Simulation summary

Crystal; Case; Theory; Remark; Quadrupole coupling C_Q of ⁷¹Ga [MHz]; Field-gradient asymmetry η
amorphous InGaZnO4 (cooled at 3 K/ps); Ga atom (bonded to 4 O at 1.82 to 1.86 Å), defect-free, quenched sample 4; r²SCAN; "such values missed their lab check; a learned potential made the glass; the sign means little, as η is near 1"; -14.4; 0.90